Calculated properties

Compound	Space group	Case	Method	Remark	Result
Sc2Se2Te	Immm	antimony dopant on a tellurium site, 1-in-9 replacement	MS-PBEl	doubtful: it includes the strain energy of another functional's geometry	substitution energy 1.82 eV
MgAcReO6	P312	(11-20) surface, 7.9 Å film	HSEsol	-	calculated band gap E_g 2.20 eV
CaNi4Si6	I-42m	antimony dopant on a silicon site (8-fold site), 1-in-18 replacement	r²SCAN	-	a-axis length 6.137 Å; c 8.408 Å; average distance from the dopant site to its 8 nearest neighbors 2.689 Å; lattice volume change on a per-atom basis 2.597 %
La4PtNi3	Pmm2	-	SOGGA	-	mean atomic volume 22.1 Å3/atom
TiRu3P2	Pmc21	-	LDA	-	average DOS within approximately ±0.4 eV of the Fermi level 0.481 states/eV per atom
TaW3N4	P-6m2	sulfur dopant on a nitrogen site (next to 3 Ta and 3 W), 1-in-16 replacement	PBEsol	-	average DOS within approximately ±0.4 eV of the Fermi level 0.436 states/eV per atom
HfRuSb	F-43m	(110) surface, 13.2 Å film	HSE06	-	average DOS within approximately ±0.2 eV of the Fermi level 0.650 states/eV per atom
CaSnSe2	P4/mmm	-	PET-MAD-S 1.6 (machine-learned potential)	-	Debye temperature Θ_D from the average sound velocity 270.3 K
TiS2I2	C2/m	-	PBEsol+DMFT	-	largest screened d-shell local moment in the paramagnetic phase 0.041 μB; largest unscreened (instantaneous) d-shell local moment 1.461 μB
Sr3Pd2As3	P21/m	neutral antisite arsenic on the palladium sublattice, 32-atom supercell, elemental reference states	r²SCAN	-	energy of formation 1.05 eV
KH8N3	C2221	neutral H vacancy (site 1 of 4), 48-atom cell	LDA	doubtful	calculated widest DOS gap near the Fermi level E_F 1.865 eV
NbPt6In	P4/mmm	tungsten dopant on a niobium site, 1-in-4 replacement	HSE06	-	average DOS within approximately ±0.4 eV of the Fermi level 0.319 states/eV per atom
W2NiP3	C2/m	(100) facet, 18.2 Å thick	r²SCAN	-	workfunction 4.60 eV
SnZr2STe4Se	Cm	-	PBEsol	-	incompressibility 26 GPa
AgCuSb	P4/nmm	arsenic dopant on an antimony site, 1-in-8 replacement	r²SCAN	-	average DOS within approximately ±0.4 eV of the Fermi level 0.307 states/eV per atom
Hf3AlN	Cmcm	tungsten dopant on a hafnium site (15-fold site), 1-in-18 replacement	PBEsol	-	average DOS within approximately ±0.4 eV of the Fermi level 0.472 states/eV per atom